Crystal, Symmetry, System, Theory, Remark, Result
NbPd6Zn, P4/mmm, "neutral Zn vacancy, 32-atom cell, from the pure elements", DFT-HSE06, doubtful: it includes the strain energy of another functional's geometry, formation energy 3.1 eV
scheelite-type BiLiF4, -, "chlorine incorporated on the fluorine sublattice (Cl_F), substitution level 1/16", SevenNet-0 (machine-learned potential), -, substitution energy 2.3 eV
CaB2C2(100), "I4/mcm, tetragonal", d_slab = 10.7 Å, DFT (LDA), doubtful: it includes the strain energy of another functional's geometry, surface energy 2.7 J/m²
In2Hf6S, "Fm-3m, cubic", "zinc incorporated on the indium sublattice (Zn_In), substitution level 1/8", DFT-PBEsol, -, substitution energy 1.0 eV
Ag3Hg2In3Se8, P-4, -, DFT-HSE06, -, hole mass (harmonic mean over directions) 0.180 m_e
Mg2BrI3, Pm, "sheet, 1 layer", r2SCAN+D3(BJ), -, cleavage energy 0.2 J/m²
IrRuMo4Ta2, "Pmmm, orthorhombic", -, DFT (LDA), -, calculated band gap 0.0 eV
Ta3LiO8, "P21/c, monoclinic", -, vdW-DF-cx, doubtful, hole mass (harmonic mean over directions) 2.048 m_e